DFT results

CaIrSn in Pnma, (100) surface, slab: large; RPBE; ΔE_O (RPBE) -0.25 eV
W in Im$\bar{3}$m, no. 229, (110) slab; RPBE; ΔE_O (RPBE) -1.46 eV; ΔE_C (RPBE) 1.10 eV; ΔE_C* − ΔE_O* (RPBE) 2.56 eV
TiFePt$_2$ in I4/mmm, no. 139, (112) slab; RPBE; ΔE_O (RPBE) -0.786 eV
Sc$_4$Sb$_3$Se in Cmmm, no. 65, (010) slab, slab: large; RPBE; ΔE_O (RPBE) -0.89 eV